NbTaLi₂O₆ in Pmm2, +3.6% shear strain between [010] and [001] by DFT-PBE => average nearest-neighbor distance 1.934 Å, shortest Nb–neighbor distance in the first coordination shell 1.789 Å, first-shell Nb bond distance (max.) 2.014 Å
GeSiO₄ in I4₁/a, on the lattice of SnSiO4 by DFT-PBE => average nearest-neighbor distance 1.758 Å, average distance from the Ge site to its 8 nearest neighbors 2.224 Å
Re₂Mo₂S₇Se in P3m1, +4.5% biaxial strain in the (0001) plane, other dimensions held by PBE+D3(BJ) => average nearest-neighbor distance 2.425 Å, shortest Se–neighbor distance in the first coordination shell 2.557 Å, first-shell Se bond distance (max.) 2.557 Å
PbO, ultrathin sheet, on the lattice of SnO by DFT-PBEsol => average nearest-neighbor distance 2.270 Å, thickness excluding van der Waals radii 2.531 Å, average distance from the Pb site to its 4 nearest neighbors 2.270 Å
BiSeI in Pnma, on the lattice of BiSI by r2SCAN+D3(BJ) => average nearest-neighbor distance 2.893 Å, average distance from the Se site to its 3 nearest neighbors 2.801 Å
SnNbSe₄, ultrathin sheet by DFT-PBEsol => average nearest-neighbor distance 2.611 Å, thickness excluding van der Waals radii 3.149 Å, unit-cell edge length a 3.576 Å, cell parameter along the b axis 6.721 Å, average distance from the Nb site to its 6 nearest neighbors 2.594 Å
Nb₄AsP₃ in C2, +2.25% biaxial strain in the (010) plane, other dimensions held by DFT-PBEsol => average nearest-neighbor distance 2.560 Å, shortest P–neighbor distance in the first coordination shell 2.539 Å, first-shell P bond distance (max.) 2.602 Å
FePt in Pm-3m, on the lattice of FeCo by DFT-PBE => average nearest-neighbor distance 2.461 Å, average distance from the Pt site to its 8 nearest neighbors 2.461 Å
MoNbTiSi₆ in P2, +2.4% biaxial strain in the (001) plane, other dimensions held by DFT-PBEsol => average nearest-neighbor distance 2.582 Å, shortest Nb–neighbor distance in the first coordination shell 2.637 Å, first-shell Nb bond distance (max.) 2.795 Å
Pt₃Al in Pm3̄m, on the lattice of FePt3 by DFT-PBEsol => average nearest-neighbor distance 2.726 Å, average distance from the Al site to its 12 nearest neighbors 2.726 Å
CoMn₃Si₄ in R3, -3% uniaxial strain along [0001], other dimensions held by DFT-PBE => average nearest-neighbor distance 2.265 Å, shortest Co–neighbor distance in the first coordination shell 2.217 Å, first-shell Co bond distance (max.) 2.751 Å
BaSr2Hf3O9 in P4/mmm, on the lattice of BaSr2Ru3O9 by DFT-PBEsol => average nearest-neighbor distance 2.123 Å, average distance from the Hf site to its 6 nearest neighbors 1.969 Å
Ti₂ZrBa₃O₉ in Amm2, +2% biaxial strain in the (001) plane, other dimensions held by DFT (r2SCAN) => average nearest-neighbor distance 2.137 Å, shortest Ti–neighbor distance in the first coordination shell 1.868 Å, first-shell Ti bond distance (max.) 2.184 Å
VNiLiO₄ in Cmcm, +3.6% shear strain between [010] and [100] by DFT-PBE => average nearest-neighbor distance 1.799 Å, shortest V–neighbor distance in the first coordination shell 1.698 Å, first-shell V bond distance (max.) 1.784 Å
NiCo₂FeB₂ in Fmm2, -3% biaxial strain in the (100) plane, other dimensions held by DFT-PBEsol => average nearest-neighbor distance 2.063 Å, shortest B–neighbor distance in the first coordination shell 2.055 Å, first-shell B bond distance (max.) 2.080 Å
Fe₅B₂P in I4/mcm, +4.5% biaxial strain in the (001) plane, other dimensions held by DFT-PBEsol => average nearest-neighbor distance 2.132 Å, shortest Fe–neighbor distance in the first coordination shell 2.172 Å, first-shell Fe bond distance (max.) 2.743 Å